Simulation summary

Dissolved Bi in ScAl (Pm-3m) (rich limits set by the pure elements or spontaneous vacancies, ignoring other compounds) was studied in optB86b-vdW on r2SCAN geometries (remark: the same calculation in r2SCAN missed its lab check; may not be converged with the cell's size; this route is in doubt), where its equilibrium activation energy Q for diffusion via Sc vacancies in the Sc-rich limit, measured from its lowest-energy site equals 4.24 eV and its Al-rich equilibrium activation enthalpy of diffusion via V_Sc, with its most stable site as the zero of energy equals 1.39 eV.